Computed values

the study of adsorption in HSE06+D4 (starting from r²SCAN+rVV10's structures) gives the Ag2CdSnSe2S2 (010) surface in Pc an adsorption energy of O by HSE06+D4 of 2.39 eV, an adsorption energy of S by HSE06+D4 of 0.74 eV and an adsorption energy of O less that of S by HSE06+D4 of 1.65 eV.

the study of adsorption in HSE06+D4 (starting from r²SCAN's structures) gives the Sc2SiAs (010) surface in Cmcm an adsorption energy of O by HSE06+D4 of 0.16 eV.

the study of adsorption in HSE06+D4 (starting from r²SCAN's structures) predicts that the L10 CuAu (101) surface has an adsorption energy of O by HSE06+D4 of 1.98 eV, an adsorption energy of OH by HSE06+D4 of 0.60 eV and an adsorption energy of O less that of OH by HSE06+D4 of 1.38 eV.

the study of adsorption in HSE06+D4 (starting from r²SCAN's structures) gives the Sc5SiSb4 (010) surface in Cmcm (remark: on one of two sides that nearly tie) an adsorption energy of O by HSE06+D4 of -0.39 eV.

the study of adsorption in HSE06+D4 (starting from r²SCAN+rVV10's structures) predicts that a (100)-oriented surface of Sr3GaN3 (strontium gallium nitride) in P2_1/c has an adsorption energy of O by HSE06+D4 of 0.54 eV, an adsorption energy of S by HSE06+D4 of -1.48 eV and an adsorption energy of O less that of S by HSE06+D4 of 2.02 eV.

the study of adsorption in HSE06+D4 (starting from r²SCAN+rVV10's structures) predicts that the (110) surface of Ag2BeSnSe4 in I-4 has an adsorption energy of O by HSE06+D4 of 1.09 eV, an adsorption energy of S by HSE06+D4 of -0.42 eV and an adsorption energy of O less that of S by HSE06+D4 of 1.51 eV.

the study of adsorption in HSE06+D4 (starting from r²SCAN's structures) predicts that the intermetallic YHf2Au7 (001) surface in P4/nmm has an adsorption energy of O by HSE06+D4 of 2.83 eV.

the study of adsorption in HSE06+D4 (starting from r²SCAN's structures) gives a (010)-oriented surface of YPbSnGe (yttrium lead tin germanide) in Cmcm an adsorption energy of O by HSE06+D4 of 1.35 eV.

the study of adsorption in HSE06+D4 (starting from r²SCAN's structures) gives the Ta16CuGe4C8Se8 (0001) surface in R3m (remark: on one of two sides that nearly tie) an adsorption energy of O by HSE06+D4 of 2.80 eV.

the study of adsorption in HSE06+D4 (starting from r²SCAN's structures) gives the intermetallic NiAg6Al2 (001) surface in I4/mmm an adsorption energy of O by HSE06+D4 of 1.16 eV.

the study of adsorption in HSE06+D4 (starting from r²SCAN's structures) gives a (001)-oriented surface of V16Cd8C11 (vanadium cadmium carbide) in P2/m an adsorption energy of O by HSE06+D4 of 1.63 eV.

the study of adsorption in HSE06+D4 (starting from r²SCAN's structures) gives a (001)-oriented surface of AgZn2InSe4 (silver zinc indium selenide) in I-42m an adsorption energy of O by HSE06+D4 of 2.40 eV, an adsorption energy of S by HSE06+D4 of 0.74 eV and an adsorption energy of O less that of S by HSE06+D4 of 1.67 eV.